Calculated properties

HfVMn (space group #74); PBE; longest distance from Hf to its first shell of neighbours: 3.098 Å
AgCrHfS4 (space group #10), [100] axis strained uniaxially by +1.6%; HSE03; net moment: 0.4 μB per atom
HfWO5 (space group #38); PBE (remark: doubtful); density of states within about 0.2 eV of the Fermi level: 0.066 states/eV per atom
Pb2HfTiO6 (space group P4mm), +0.75% biaxial strain in the (100) plane; MACE-MPA-0 (machine-learned potential); energy relative to the unstrained cell: 0.965 meV/atom; mean in-plane stress, positive in tension: 1.455 GPa
Al4TeSeS2 (space group P3m1); LDA; energy of formation: -0.7 eV per atom
Zn2PCl (space group #187); PBEsol; energy of formation: -0.3 eV per atom
Ti2ZrTaSi4 (space group #6); PBE; energy of formation: -0.7 eV per atom
zincblende BSb; rev-vdW-DF2; bulk modulus: 96 GPa